Crystal & Space group & Case & Method & Remark & Work function φ [eV] \\
\hline
Ga$_{4}$Ni$_{3}$Sr$_{3}$(11$\bar{2}$0) surface & R3m & slab thickness = 10.3 Å & GGA-PBEsol & - & 3.07 \\
ZnMgSr$_{2}$(1 1 0) surface & Fm$\bar{3}$m & slab thickness = 5.6 Å & r²SCAN+D3(BJ)-ATM & - & 2.79 \\
PdCoZr$_{4}$(1 0 1) surface & P4/mcc & slab thickness = 4.1 Å & GGA-PBEsol & - & 3.65 \\
indium antimony telluride(10$\bar{1}$0) surface & P$\bar{3}$m1 & slab thickness = 14.9 Å & HISS & doubtful: this k-mesh is coarse for a metal & 4.59 \\
In$_{2}$Co(1 0 0) surface & Fddd & slab thickness = 3.9 Å & r²SCAN & - & 4.20 \\
MnCu2Zn6 & C2/m & (010) surface, 3.8 Å film & r²SCAN & not the ground state & 4.02 \\
BaPd2Sn2 & P4/nmm & (100) surface, 4.7 Å film & GGA-PBEsol & - & 3.60 \\
Co$_{4}$Rh(1 1 0) surface & I4/mmm & slab thickness = 7.2 Å & r²SCAN & - & 4.45 \\
PdPtTe$_{3}$Se & P3m1 & atomically thin sheet, N = 3 layers & DFT-LDA & doubtful & 5.35 \\
RhCaSb$_{2}$(11$\bar{2}$0) surface & R3m & slab thickness = 6.4 Å & GGA-PBEsol & - & 3.83 \\
Mn2FePdNi2 & P4mm & (110) surface, 7.7 Å film & HSE & doubtful: the cells may be in different spin or electronic states, so their differences needn't come from the stated change & 4.11 \\
rhombohedral nickel subselenide(10$\bar{1}$0) surface & R32 & slab thickness = 6.9 Å & DFT-LDA & - & 5.02 \\
In$_{3}$Se$_{2}$(1 0 0) surface & Fdd2 & slab thickness = 9.1 Å & GGA-PBEsol & - & 4.42 \\
LaAu2In & P63/mmc & (10-10) surface, 12.5 Å film & GGA-PBEsol & - & 3.49 \\
BiSn$_{2}$Ag(0 0 1) surface & P2$_{1}$/m & slab thickness = 11.1 Å & GGA-PBEsol & - & 4.11 \\
CuY$_{2}$O$_{4}$(1 1 0) surface & Cmce & slab thickness = 7.4 Å & GGA-PBEsol & - & 4.49 \\
Ni$_{2}$Pt$_{2}$CoMn(0 0 1) surface & P2/m & slab thickness = 12.7 Å & HSE & - & 4.59 \\
AuCu2Zn & Pmm2 & (110) surface, 8.7 Å film & HSE & - & 4.78 \\
In$_{4}$Rh$_{3}$(0001) surface & R$\bar{3}$m & slab thickness = 7.2 Å & r²SCAN+SOC & - & 4.23 \\
VZr$_{2}$Se$_{6}$ & R$\bar{3}$ & atomically thin sheet, 1 layer thick & BEEF-vdW & - & 5.85 \\
AlY$_{3}$(1 1 1) surface & Pm$\bar{3}$m & slab thickness = 8.2 Å & r²SCAN & - & 3.52 \\
InPt$_{2}$Gd & - & (10$\bar{1}$0) surface slab, ~8 Å thick, outermost Gd replaced by Y & GGA-PBEsol & - & 3.98 \\
BiRhSr(0 1 0) surface & P2$_{1}$/m & slab thickness = 4.5 Å & GGA-PBEsol & - & 3.23 \\
Ga$_{5}$Mn$_{2}$(1 0 0) surface & P4/mbm & slab thickness = 13.0 Å & HISS & doubtful & 4.05 \\
ZnMg$_{3}$Ca$_{2}$(10$\bar{1}$0) surface & P6$_{3}$/mmc & slab thickness = 15.9 Å & OFR2 & - & 3.12 \\
V7Ru & I4/mmm & (100) surface, 10.5 Å film & HSE12 & - & 4.85 \\
CuSn$_{3}$O$_{4}$ & - & P-for-O substitution (next to 4 Sn) in a sheet, substitution level 1/16 & vdW-DF2 & doubtful & 5.14 \\
Pt3Sb2 & Ibam & (110) surface, 22.3 Å film & r²SCAN & - & 4.59 \\
NbTiSi$_{4}$(1 0 0) surface & C2/m & slab thickness = 6.8 Å & GGA-PBEsol & - & 4.37 \\
Pt$_{5}$Mo & - & (010) surface slab, ~12 Å thick, outermost Pt replaced by Ir & r²SCAN & - & 5.22 \\
HfZrMoIr & F-43m & (110) surface, 9.2 Å film & TASK & - & 3.86 \\
Al$_{2}$CoY & - & (001) surface slab, thickness t ≈ 14 Å & HISS & - & 3.99 \\